Simulation summary

| Compound | Space group | Functional | Result |
|---|---|---|---|
| Ba2Sr3Al6 | P-6m2, no. 187 | r²SCAN | mean Bader effective charge QB of Ba 1.03 e; mean Bader effective charge QB of Sr 1.24 e; mean Bader effective charge QB of Al -0.96 e |
| BaYSe2 | R-3m, no. 166 | r2SCAN+rVV10 | mean Bader effective charge QB of Ba 1.24 e; mean Bader effective charge QB of Y 1.82 e; mean Bader effective charge QB of Se -1.53 e |
| YSc5Al6 | Immm | r²SCAN | mean Bader effective charge QB of Y 1.26 e; mean Bader effective charge QB of Sc 1.29 e; mean Bader effective charge QB of Al -1.28 e |
| Mn2WGe | I4/mmm, no. 139 | r²SCAN | mean Bader effective charge QB of Mn 0.37 e; mean Bader effective charge QB of W -0.05 e; mean Bader effective charge QB of Ge -0.68 e |
| Ba2Zn5Ge | Cmcm | r²SCAN | mean Bader effective charge QB of Ba 1.18 e; mean Bader effective charge QB of Zn -0.25 e; mean Bader effective charge QB of Ge -1.08 e |
| YHf2P3 | P-3m1, no. 164 | r²SCAN | mean Bader effective charge QB of Y 1.78 e; mean Bader effective charge QB of Hf 1.83 e; mean Bader effective charge QB of P -1.81 e |
| LaRhPtAl2 | P4/nmm | r²SCAN | mean Bader effective charge QB of La 1.61 e; mean Bader effective charge QB of Rh -1.92 e; mean Bader effective charge QB of Pt -3.19 e; mean Bader effective charge QB of Al 1.75 e |
| Ca4ZrTi3Si4O20 | P-1, no. 2 | r²SCAN | mean Bader effective charge QB of Ca 1.64 e; mean Bader effective charge QB of Zr 2.72 e; mean Bader effective charge QB of Ti 2.40 e; mean Bader effective charge QB of Si 3.31 e; mean Bader effective charge QB of O -1.49 e |